First-principles data

| Formula | Method | Remark | Result |
|---|---|---|---|
| KNbO$_{3}$/SrZr$_{0.5}$Ge$_{0.5}$O$_{3}$ heterojunction on a (001) SrZr$_{0.5}$Ge$_{0.5}$O$_{3}$ substrate | a dielectric-dependent hybrid with spin–orbit coupling | this method failed a lab check: barrier for electrons | electron barrier from the first layer into the second 3.491 eV |
| orthorhombic Fe$_{3}$Al$_{2}$Si$_{4}$(010)/monoclinic As$_{2}$S$_{3}$(010) interface | r²SCAN+rVV10 | - | shortest distance across 2.18 Å; interface dipole -0.20 eV |